Crystal  Symmetry  Case  Method  Result
strontium lanthanum ruthenium germanide SrLaRu2Ge2  P4mm, no. 99  substitutional hafnium impurity at the lanthanum site, 1/4 substitution  HSE06  substitution energy 0.95 eV
Co2NiAg  P4mm  (110) surface, 7.3 Å film  AM05  density of states within about 0.2 eV of the Fermi level 1.013 states/eV per atom; spin polarisation near the Fermi level -67.60 %; largest spin moment on one atom 1.816 μB